DFT results

Crystal	Space group	System	Method	Result
Nb2Co	P-3m1	-	PBEsol+DMFT	largest lasting moment of a d shell in the paramagnet 0.782 μB; largest instantaneous moment of a d shell 1.755 μB; mass enhancement of the quasiparticles 2.039
Fe2Mn3Pt2Ni	Pmm2	+3% biaxial strain in the (001) plane	PBEsol+DMFT	largest lasting moment of a d shell in the paramagnet 3.318 μB; largest instantaneous moment of a d shell 3.539 μB
VMnFeGa	F-43m	+3.6% uniaxial strain along [111]	PBEsol+DMFT	largest lasting moment of a d shell in the paramagnet 0.740 μB; largest instantaneous moment of a d shell 2.070 μB; mass enhancement of the quasiparticles 1.665
InCoS2	P63/mmc	-	PBEsol+DMFT	largest lasting moment of a d shell in the paramagnet 0.050 μB; largest instantaneous moment of a d shell 1.290 μB; mass enhancement of the quasiparticles 1.092